Simulation summary

formula & symmetry & case & method & remark & direct multiphonon capture cross-section at 300 K (electron capture at charge 0) [cm²] \\
\hline
hafnium(IV) oxide & Pca21, no. 29 & hydrogen in an interstitial position, μ_tot(q = 0) = 1 μB, μ_tot(q = -1) = 0 μB, q = 0 in a metastable atomic configuration & HISS + one-dimensional multiphonon theory with HSE06 coupling & one charge is never the lowest (negative U); such values missed their lab check badly, and real capture can be far faster & 4.7e-17 \\